DFT results

BeZn8As6 [Cmm2], temperature: 300 | Boltzmann equation in PET-MAD, on a structure that the potential relaxed and DFT didn't | directionally averaged lattice contribution to the thermal conductivity at 300 K (MLFF + BTE) 1.22 W/(m K) | mean lattice contribution to the thermal conductivity at 300 K with all elements monoisotopic (Boltzmann equation, machine-learnt potential) 1.23 W/(m K) | mean ratio of phonon linewidth to phonon frequency at 300 K from the Boltzmann equation with MLIP force constants 6.44 % | fractional contribution of the wave-like channel to κph at T = 300 K from the BTE using a machine-learning potential (MLP) 29.07 % | τ_4ph⁻¹/τ_tot⁻¹ for heat-carrying phonons at T = 300 K (machine-learned potential, Boltzmann equation) 9.9 % | phonon MFP at 50% of cumulative κL at 300 K from the Boltzmann transport equation with an MLIP 15.9 nm
Nb5C4N [P-6m2, hexagonal] | DFT (r2SCAN) | modulus of rigidity (G) 202 GPa | tensile modulus 498 GPa
SnAs (tin arsenide) [Pnnm, orthorhombic] | r2SCAN+rVV10 | modulus of rigidity (G) 20 GPa | tensile modulus 50 GPa
Be3AlPSe3 [Pmc21, orthorhombic], (010) surface plane | DFT (r2SCAN) | ionization potential 5.9 eV
WSiO5 [Pnma], (100) surface | DFT (r2SCAN) | γ_surf 1.2 J/m2
Si11As4 [C2/m, monoclinic], (001) surface plane | DFT (r2SCAN) | γ_surf 0.8 J/m2
KGa5SnP6 [P3m1, trigonal], (11-22) surface plane | DFT (r2SCAN) (remark: may be polar) | γ_surf 0.8 J/m2
ZnGa2GeN4 [I-42m, tetragonal], (110) surface plane | DFT (r2SCAN) | γ_surf 2.0 J/m2